Crystal  Method  C-H distance (reacting bond in the first reactant) [Å]  C-H Mayer bond order (reacting bond in the first reactant)  Hirshfeld charge on the Zn in the first reactant [e]  Hirshfeld charge on the C at the reaction site in the first reactant [e]
the gas-phase abstraction Zn(CH3)2 + H → Zn(CH2)(CH3) + H2  ωB97X-D3(BJ)  1.10  0.96  0.48  -0.32